Computed values

| crystal | space group | case | method | result |
|---|---|---|---|---|
| CsCoFeO4 | I-4 | transition: Curie | r²SCAN linear response, Monte Carlo | TC from linear-response Jij 1572 K |
| Cs2PbSn | C2/c | - | DFT-HSE06 | computed Eg^dir 1.38 eV |